First-principles data

## ZrO₂(100) (P4₂/nmc) covered by Sr₂SnS₄(100) (Ama2)
r²SCAN+rVV10 with HSE06 band edges results
valence-band offset (film minus the substrate): 1.07 eV
conduction-band offset (film minus the substrate): -1.03 eV

## Pd(111)–NaTaO₃(120) interface
r²SCAN+rVV10 with HSE06 band edges results
electron injection barrier: 1.04 eV

## IrSi on Ge(110)
r²SCAN with HSE06 band edges results
electron injection barrier: 0.62 eV
hole injection barrier: 0.03 eV

## V3Ge on Ga2AsSb(001)
r²SCAN with HSE06 band edges results
remark: this method failed its lab check
electron injection barrier: 0.26 eV
hole injection barrier: 0.16 eV